First-principles data

Crystal; Space group; Case; Method; Result
Hf2NbTe2; No. 139; -; rev-vdW-DF2; DOS within ~0.4 eV of EF 0.528 states/eV per atom
BaMg2LaCo; P4/mmm; neutral Mg vacancy, 30-atom cell; OFR2; DOS within ~0.4 eV of EF 0.784 states/eV per atom
ε-Ti2N; P42/mnm; Ce substituting for Ti, 12.5% Ce; r2SCAN; DOS within ~0.4 eV of EF 0.749 states/eV per atom
Ru5Ni5IrCo; Imm2; -; r2SCAN; "DOS within ~0.4 eV of EF 1.134 states/eV per atom; spin polarization near the Fermi level -4.93 %; maximum site-projected spin moment 2.017 Bohr magnetons; enthalpy of mixing ΔH_mix from the Immm end members Ru5Ir6Co and Ru5Ni6Co -2.056 meV/atom"
TiMo; No. 221; -; HSE06; DOS within ~0.4 eV of EF 1.323 states/eV per atom
AuCu3; No. 47; -; HSE06; DOS within ~0.4 eV of EF 0.233 states/eV per atom
Ti3PdAl2; Cmmm; Au substituting for Pd, 1 in 6; r2SCAN; DOS within ~0.4 eV of EF 0.925 states/eV per atom
YAu3; No. 59; gold-site copper (site 1 of 2), 1 in 24; r2SCAN; DOS within ~0.4 eV of EF 0.337 states/eV per atom
TiMnGe; Ima2; Hf substituting for Ti (11-fold site), 1 in 12; PBEsol; "DOS within ~0.4 eV of EF 0.754 states/eV per atom; spin polarization near the Fermi level -32.77 %; total spin magnetic moment of the cell 14.53 Bohr magnetons; maximum site-projected spin moment 2.013 Bohr magnetons"
Ti3MoCo2Si3; Amm2; Mn substituting for Ti (site 2 of 2), 1 in 12; PBEsol; "DOS within ~0.4 eV of EF 0.609 states/eV per atom; spin polarization near the Fermi level 3.40 %; maximum site-projected spin moment 2.064 Bohr magnetons"
Ba3Pt7Sn2; C2/m; -; r2SCAN; DOS within ~0.4 eV of EF 0.379 states/eV per atom
Hf8C3N3S2; No. 164; neutral carbon-on-sulfur antisite, 48-atom cell; HSE06; DOS within ~0.4 eV of EF 0.214 states/eV per atom